DFT results

## monoclinic HfO2 (space group P21/c), Ti_Hf-Zr_Hf associate, charge -2, spin 1, about C1 symmetry, nucleus: O with 3 Hf at 2.09 to 2.21 Å and 1 Ti at 2.26 Å, 2.26 Å from the atom with the most spin
DD-PBE0 on HSE06 geometries results
isotropic ¹⁷O hyperfine coupling a: 1.22 MHz
axial ¹⁷O hyperfine coupling b (A∥ = a + 2b): -1.27 MHz
quadrupole coupling eQVzz/h of ¹⁷O: 0.38 MHz
net spin on the atom (in its Voronoi cell): 0.039 electrons